Calculated properties

amorphous 53HfO<sub>2</sub>·47SiO<sub>2</sub>
functional: r²SCAN+rVV10
remark: a learned potential made the glass
mass density: 5.90 g/cm3

amorphous 79.5SiO<sub>2</sub>·20.5Y<sub>2</sub>O<sub>3</sub>
functional: a learned potential
mass density: 3.258 g/cm3
number density (ρ<sub>N</sub>): 71.146 atoms/nm³
average cation coordination number: 4.837